crystal  space group  system  functional  remark  result
tetragonal ordered Ba0.5Sr0.5NbO3  #123  O-site N (NO) (site 3 of 3), 8.33% N  DFT-PBEsol  -  DOS near EF (about ±0.4 eV) 0.215 states/eV per atom
orthorhombic CSi3  #44  Si-site P (PSi) (site 3 of 3), 1 in 24  revPBE  -  DOS near EF (about ±0.4 eV) 0.153 states/eV per atom
orthorhombic Co2FeNi  #65  Ni-site Al (AlNi), 25% Al  DFT-PBEsol  -  DOS near EF (about ±0.4 eV) 1.095 states/eV per atom; spin polarisation near the Fermi level -60.90 %; cell spin magnetic moment 24.52 μ_B; highest spin moment of any atom 2.595 μ_B
A15 GeV3  #223  neutral Ge vacancy defect (Va_Ge), 32-atom cell  RPBE  doubtful: the average over energy may be far from the value at the Fermi level itself, and can even change the other way  DOS near EF (about ±0.4 eV) 1.259 states/eV per atom
MoVS2Te2  P3m1  neutral H interstitial, 24-atom cell  PBE+D3(BJ)  -  DOS near EF (about ±0.4 eV) 0.285 states/eV per atom; spin polarisation near the Fermi level -13.55 %; cell spin magnetic moment 1.992 μ_B; highest spin moment of any atom 0.553 μ_B
monoclinic S2Se6TaW2Zr  #6  -  GFN1-xTB (tight binding)  doubtful: it relaxed to a cell whose proportions differ from the given one's by over 8%  DOS near EF (about ±0.4 eV) 0.552 states/eV per atom; enthalpy of mixing ΔH_mix from the Pmm2 end members TaW2ZrS8 and TaW2ZrSe8 -4.467 meV atom⁻¹
Zr4C3N  R-3m  neutral O interstitial, 32-atom cell  DFT (LDA)  -  DOS near EF (about ±0.4 eV) 0.199 states/eV per atom
trigonal C4Nb3Ta2Ti3  #156  C-site Cl (ClC) (site 1 of 4), 8.33% Cl  optB88-vdW  -  DOS near EF (about ±0.4 eV) 0.637 states/eV per atom